Computed values

compound, case, functional, remark, most stable defect charge state with the Fermi energy at the amorphous InGaZnO₄ valence-band edge [e], stable defect charge for the Fermi level at the bottom of the conduction band of amorphous InGaZnO₄ [e]
"missing O atom with N added, near the boundary of amorphous Al₂O₃ on amorphous InGaZnO₄", "depth in a-InGaZnO₄ = 1.6 Å, relative to interface 2", TASK, one site in one model; shallow levels aren't counted; includes a wider rearrangement of the stack, 4, -1
N on O's site near the interface of amorphous SiO₂ on amorphous InGaZnO₄ (model 2), "depth in a-InGaZnO₄ = 6.4 Å, relative to interface 1", r2SCAN, one site in one model; shallow levels aren't counted; includes a wider rearrangement of the stack, 4, -1